First-principles data

According to DFT-r2SCAN, Ca2CuZn2AsP2 (P63mc) (gap: G0W0, wavelength: 248, thickness: 500) has a calculated E_P at the smallest direct gap of 0.01 eV.